Computed values

According to rev-vdW-DF2, CH₃CHOH* on Mo(110) at an acac precoverage of 2.3 nm⁻² (1.75 nm² cell, acac: acetylacetonate) (remark: the layer has a lower arrangement that the search missed) has a shortest adsorbate-to-substrate C–Mo bond distance of 2.27 angstrom, a shortest adsorbate-to-substrate H–Mo bond distance of 2.07 angstrom, a shortest adsorbate-to-substrate O–Mo bond distance of 2.27 angstrom, a length of the longest C-H bond within the adsorbed species of 1.15 angstrom, a carbon–carbon bond length in the adsorbate of 1.53 angstrom and a d_C–O of the adsorbed species of 1.52 angstrom.